VW3S4Te4 (P3m1)
functional: TPSS
remark: doubtful: it includes the strain energy of another functional's geometry
formation energy from the elements: -0.26 eV/atom

Sr2IrGe (R3m)
functional: DFT-PBEsol
formation energy from the elements: -0.47 eV/atom